1. gaseous Ru(C4H6)(CO), name: (butadiene)(carbonyl)ruthenium: r²SCAN-D4//ωB97X-D3(BJ) (remark: not checked against measurements) IP_vert 7.59 eV, first adiabatic ionization energy 7.11 eV, vertical electron affinity EA_v 0.64 eV, adiabatic EA 1.01 eV, anion VDE 1.20 eV
2. amorphous oxide of In and Zn in the atomic ratio 1:2, O atom (neighbours Zn at 1.96 Å (which has 4 O), Zn at 1.99 Å (4 O), In at 2.20 Å (5 O), In at 2.26 Å (6 O)), pristine structure from quench run 2: HSE06 ΔSCF on r²SCAN geometries (remark: not checked against measurements; a learned potential made the glass) XPS chemical shift ΔEb of the O 1s level relative to its mean in the defect-free film 0.18 eV
3. C on Se's site in free-standing monolayer 2H-MoSe2: dielectric-dependent range-separated hybrid r²SCAN (remark: a charge is only barely stable) thermodynamically stable charge state with the Fermi level at mid-gap 0.00 e, most positive stable charge state 1 e, lower end of the range of stable charges -1 e
4. otherwise bare Si(001)-(2×1) with one P atom immediately beneath the site, reaction GeH3* → GeH2* + H* (decomposition of an adsorbed fragment; the group's H moves to a surface Si atom that is three or more bonds from its site, and its Ge atom bonds to a surface Si atom that is two bonds from its site) at the two atoms of one dimer (Si-GeH3 and Si-H), lateral cell area of 2.36 nm²: HSE06-D3(BJ)//r²SCAN+rVV10 (remark: r2SCAN+rVV10 missed its lab check on barriers; a bare dimer is flat rather than buckled in some state; its electronic state is in doubt) reaction barrier 0.78 eV, energy barrier of the reverse step 1.77 eV
5. TaSi2 in P6222, In on Si's site at the stacking fault on (0001), with a shift of 1/6[2-1-10]: PBEsol on r²SCAN geometries (remark: not checked against measurements) E_seg at the site nearest the fault plane, negative for binding -0.066 eV, segregation energy at the lowest-energy site near the fault (negative = bound) -0.132 eV
6. gas-phase dissociative electron attachment e⁻ + ZnF(acac) → Zn(acac)⁻ + F, acac: acetylacetonato: B2GP-PLYP-D3(BJ)//ωB97X-D3(BJ) (remark: not checked against measurements) thermochemical threshold at 0 K 3.97 eV
7. bare W(110), ordered monolayer of the thiol C6H6S (R-SH → RS* + ½ H2, R = phenyl), 4.72 molecules per nm², 2 per cell: rev-vdW-DF2 (remark: this kind of calculation missed its lab check; such tilts were far too large) mean tilt angle θ of the tails relative to the surface normal 11.5 °
8. the gas-phase reaction cyclo[C(CH3)(SiH3)CHCHCHCH] → cyclo[C(CH2)CHCHCHCH] + SiH4: RPBE//PBE0-D3(BJ) (remark: the same calculation in ωB97M-V missed its lab check on main-group barriers) single-step activation enthalpy at 298 K 267.0 kJ mol⁻¹
9. dissociative attachment process e + CHF2 → H + CF2⁻ in the gas phase: ωB97M-V//ωB97X-D3(BJ) (remark: not checked against measurements) thermochemical threshold at 0 K 2.46 eV
10. atomic Br adsorbed on Si(100)-(2×1), with one Cl on each dimer atom, coverage 0.85 per nm²: rev-vdW-DF2//r²SCAN+rVV10 (remark: not checked against measurements; a bond of the surface opens) E_ads (negative for stable adsorption) -0.97 eV, adsorption energy per half Br2 molecule consumed, free Br2 as reference 0.27 eV
11. monoclinic InGaZnO4 (IGZO) in P2/m, monoclinic, complex formed by substitutional N on the O site and substitutional Al on the Zn site, row-ordered Ga/Zn, charge state 0, at the O site coordinated by 2 Ga (1.89–1.90 Å) and 2 Zn (1.99–2.34 Å): r²SCAN average net Bader charge of 3 oxygen atoms at a distance of 2.1 Å from the defect centre -1.44 e, average net Bader charge of 2 gallium atoms at a distance of 2.4 Å from the defect centre 1.81 e, QTAIM charge of a single Zn atom 2.4 Å away from the defect centre 1.25 e, QTAIM charge of a single O atom 2.9 Å away from the defect centre -1.38 e, average net Bader charge of 2 oxygen atoms at a distance of 3.4 Å from the defect centre -1.30 e, average net Bader charge of 2 oxygen atoms at a distance of 3.5 Å from the defect centre -1.30 e
12. reaction Ir(C2H4)(Cp)* → Ir(Cp)* + C2H4* on Al/Ir-terminated IrAl(110): harmonic transition-state theory on RPBE//rev-vdW-DF2 base-10 logarithm of the forward reaction rate constant in s⁻¹ at 200 °C 3.7, base-10 logarithm of the forward reaction rate constant in s⁻¹ at 300 °C 5.6, base-10 logarithm of the forward reaction rate constant in s⁻¹ at 400 °C 6.9, log10 of the reverse rate constant in s⁻¹ at 300 °C, per site at unit coverages -3.1
13. the reactant complex of the gas-phase ligand exchange MoF6 + Al(C2H5)3 → Mo(C2H5)F5 + Al(C2H5)2F, singlet: r²SCAN-D4//ωB97X-D3(BJ) (remark: not checked against measurements) ΔH_298 with respect to the isolated reactants -39.8 kJ mol⁻¹
14. tetragonal CaCoSi in P4/nmm, tetragonal, cell and coordinates from the r²SCAN meta-GGA: GGA-PBEsol (remark: without dispersion, so weakly bound layers or chains may lie too far apart) Fermi velocity averaged over the Fermi surface 4.56 ×10⁵ m/s
15. amorphous-phase Ga2O3, O atom (neighbours Ga at 1.89 Å (which has 5 O), Ga at 1.90 Å (4 O), Ga at 1.93 Å (4 O); 3.84 Å from the defect) at an O vacancy (charge +2; the missing O was bonded to 3 Ga; nearest metals Ga at 1.7 Å, Ga at 2.0 Å, Ga at 2.0 Å, Ga at 3.0 Å and Ga at 3.5 Å): LAK ΔSCF on r²SCAN geometries (remark: not checked against measurements; a learned potential made the glass; includes a lasting rearrangement of the glass; without the cell's charged background, about 0.2 eV higher per unit of positive charge) XPS chemical shift ΔEb of the O 1s level relative to its mean in the defect-free film 0.60 eV
16. amorphous oxide of In and Zn in the atomic ratio 2:1, O atom (bonded to 2 In and 2 Zn; 2.80 Å from the defect) at an O vacancy holding one H (charge +1; as H on metal; the missing O was bonded to 2 In and 2 Zn; nearest metals In at 2.1 Å, Zn at 2.2 Å, Zn at 2.6 Å, In at 2.6 Å and Zn at 3.3 Å): HSE06 on r²SCAN geometries (remark: such values missed their lab check; a learned potential made the glass) electric quadrupole coupling constant C_Q of the O-17 nucleus -2.69 MHz